Simulation summary

harmonic transition-state theory on optB88-vdW//rev-vdW-DF2 run on C₂H₅(ads) → CH₃(ads) + CH₂(ads) on Ru(10-11) (remark: the same calculation in rev-vdW-DF2 missed its lab check on barriers) finished: log₁₀ of the forward rate constant kf (s⁻¹) at 200 °C = 3.8, log₁₀ of the forward rate constant kf (s⁻¹) at 300 °C = 5.5, log₁₀ of the forward rate constant kf (s⁻¹) at 400 °C = 6.6, lg(k_rev/s⁻¹) at 300 °C, site-normalised, unit coverages = 0.8
harmonic transition-state theory on r2SCAN+rVV10//rev-vdW-DF2 run on surface step SiHOC(CH₃)(CHC(CH₃)(O))* → SiOC(CH₃)(CHC(CH₃)(O))* + H* on the Mo(321) surface (remark: the same calculation in rev-vdW-DF2 missed its lab check on barriers) finished: log₁₀ of the forward rate constant kf (s⁻¹) at 200 °C = 13.0, log₁₀ of the forward rate constant kf (s⁻¹) at 300 °C = 13.1, log₁₀ of the forward rate constant kf (s⁻¹) at 400 °C = 13.1, lg(k_rev/s⁻¹) at 300 °C, site-normalised, unit coverages = 7.9